First-principles data

Compound	Space group	Case	Functional	Cell volume per atom [Å³/atom]
MgGaAlSe<sub>4</sub>	#82	external pressure of 1 GPa	r2SCAN	25